DFT results

r²SCAN+rVV10 run on stepped Si(001)-(2×1) (rebonded SB steps, otherwise clean), reaction SiCl3* → SiCl2* + Cl* (decomposition of an adsorbed fragment; the group's Cl moves to a surface Si atom that is two bonds from its site, and its Si atom bonds to a surface Si atom that is bonded to its site) at two neighbouring rebonded atoms at a step's foot (Si-SiCl3 and Si-Cl), periodic surface cell, 4.73 nm² (remark: a bare dimer is flat rather than buckled in some state; its electronic state is in doubt; the steps were kept buckled, though a level form with spins is lower in some methods) finished: Cl-Si bond length of the newly formed bond in the product = 2.08 Å, Si–Si distance for the bond formed in the reaction, in the product = 2.33 Å